Computed values

[DFT (r2SCAN)] tetragonal Sc2CoIn (110) surface in P4/mmm, No. 123 (remark: on (110), with the saddle 0.66 eV below the gas): barrier to splitting gaseous H2O in r2SCAN = 0.00 eV
[DFT (r2SCAN)] rhombohedral YAgAl2 (0001) surface in R-3m, No. 166 (remark: on the YAg2 side of (0001), with the saddle 0.28 eV below the gas): barrier to splitting gaseous H2O in r2SCAN = 0.00 eV
[DFT (r2SCAN)] tetragonal MgZr8 (110) surface in I4/mmm, No. 139 (remark: on the Zr side of (110), with the saddle 0.74 eV below the gas): barrier to splitting gaseous H2O in r2SCAN = 0.00 eV
[DFT (r2SCAN)] Nb6InBi in Pm-3, (100) surface (remark: on the Nb side of (100), with the saddle 0.71 eV below the gas): barrier to splitting gaseous H2O in r2SCAN = 0.00 eV